Computed values

According to revTPSS, SnSi2O6 in C2, monoclinic (-2.4% equibiaxial strain in (001)) has a hole eff. mass (directional harmonic avg.) of 3.034 m0, a strain energy per atom of 4.580 meV/atom and an avg. in-plane stress (+ = tension) of -1.425 GPa.
According to LDA, gahnite (ZnAl2O4) (remark: doubtful) has a hole eff. mass (directional harmonic avg.) of 0.898 m0.
At the GGA-PBEsol level, Sc2InGa3N6 (scandium indium gallium nitride) in Pm, monoclinic (-1.5% equibiaxial strain in (010)) (remark: doubtful) shows a hole eff. mass (directional harmonic avg.) of 0.536 m0.
At the GFN1-xTB (tight binding) level, GeSi5N8 in Pm (+4.5% shear strain between [010] and [001]) shows a hole eff. mass (directional harmonic avg.) of 1.844 m0, a strain energy per atom of 4.649 meV/atom and a tangential stress of 2.864 GPa.